| Crystal | Symmetry | System | Method | Remark | Result |
|---|---|---|---|---|---|
| intermetallic Mg$_2$AuAg | Fm$\bar{3}$m, #225 | - | HISS | - | DOS within ~0.2 eV of E$_F$ 0.231 states/eV per atom; mean Fermi velocity ⟨v$_F$⟩ 14.89 10⁵ m/s |
| intermetallic Mg$_2$TiAu$_3$ | P4/mmm, #123 | (1 0 1) surface plane, 6.0 Å thick | r2SCAN+D3(BJ)-ATM | doubtful | DOS within ~0.2 eV of E$_F$ 0.545 states/eV per atom; spin polarization around the Fermi energy 16.23 % |
| Cu4As | I4/m | (110) surface, 4.1 Å film | GGA-PBEsol | - | DOS within ~0.2 eV of E$_F$ 0.559 states/eV per atom |
| intermetallic Au$_2$Ag | Cmcm, #63 | - | r2SCAN+D3(BJ) | - | DOS within ~0.2 eV of E$_F$ 0.270 states/eV per atom |
| IrRhZn$_4$Si$_2$ (iridium rhodium zinc silicide) | P$\bar{6}$m2, #187 | (11$\bar{2}$0) surface plane, 6.0 Å thick | GGA-PBEsol | doubtful | DOS within ~0.2 eV of E$_F$ 0.475 states/eV per atom |
| intermetallic ScPt$_4$Al$_3$ | R$\bar{3}$m, #166 | - | HSE12s | - | DOS within ~0.2 eV of E$_F$ 0.244 states/eV per atom |
| Sb$_4$Se$_3$Te$_3$ | Immm, #71 | (0 1 0) surface plane, 9.1 Å thick | HSE | - | DOS within ~0.2 eV of E$_F$ 0.432 states/eV per atom |
| intermetallic TiFe$_2$Co$_5$ | I4/mmm, #139 | - | optPBE-vdW | doubtful | DOS within ~0.2 eV of E$_F$ 1.108 states/eV per atom; spin polarization around the Fermi energy -74.18 %; largest on-site spin moment 2.669 Bohr magnetons |